fluorite-type O2Sn (#225) | LDA (remark: doubtful: it includes the strain energy of another functional's geometry) | enthalpy of formation -1.81 eV/atom [experimental value: O2Sn (tetragonal, P42/mnm): formation enthalpy = -580.7 kJ/mol (298 K)]